Simulation summary

At the LAK + Landauer transport level, N at the Σ7 (321)[-111] symmetric tilt grain boundary in fcc Cu (interstitial, 1.05 solute atoms per nm²) (remark: the same calculation in r2SCAN missed its lab check on pure metals' clean boundaries; may not be converged) shows a specific resistance added to the clean boundary's of 0.155 fΩ m², a specific resistance of 0.317 fΩ m², a mean electron reflection probability of 26.6 % and a Landauer conductance per area of 0.8379 ×10¹⁵ S/m².
According to LAK + Landauer transport, Sn at the Σ7 (321)[-111] symmetric tilt grain boundary in fcc Ir (substituting for Ir, 1.21 solute atoms per nm²) (remark: the same calculation in r2SCAN missed its lab check on pure metals' clean boundaries; may not be converged) has a specific resistance added to the clean boundary's of -0.003 fΩ m², a specific resistance of 0.813 fΩ m², a mean electron reflection probability of 61.6 % and a Landauer conductance per area of 0.7571 ×10¹⁵ S/m².
At the r²SCAN + Landauer transport level, the bcc W Σ3 (111)[1-10] symmetric tilt GB with Si at the boundary (interstitial, 1.44 solute atoms/nm²) (remark: this method missed its lab check on pure metals' clean boundaries; the functionals differ widely on the added resistance; may not be converged) shows a specific resistance added to the clean boundary's of -0.080 fΩ m², a specific resistance of 1.39 fΩ m², a mean electron reflection probability of 54.0 % and a Landauer conductance per area of 0.3890 ×10¹⁵ S/m².
At the PBEsol + Landauer transport level, L12 Al3Sc Σ5 (310)[001] STGB containing Ta substituted for Sc (0.95 solute atoms/nm²) (remark: the same calculation in r2SCAN missed its lab check on pure metals' clean boundaries; may not be converged) shows a specific resistance added to the clean boundary's of -0.010 fΩ m², a specific resistance of 1.75 fΩ m², a mean electron reflection probability of 50.4 % and a Landauer conductance per area of 0.2881 ×10¹⁵ S/m².
At the r²SCAN + Landauer transport level, Sn substituting for Ru at the Σ3 (111)[1-10] symmetric tilt grain boundary in CsCl-type RuAl (6.49 solute atoms per nm²) (remark: this method missed its lab check on pure metals' clean boundaries; the solute hardly binds there; the solute's site lies off the boundary plane; the solute changed the boundary's structure; may not be converged) shows a specific resistance added to the clean boundary's of 0.74 fΩ m², a specific resistance of 2.25 fΩ m², a mean electron reflection probability of 75.7 % and a Landauer conductance per area of 0.3371 ×10¹⁵ S/m².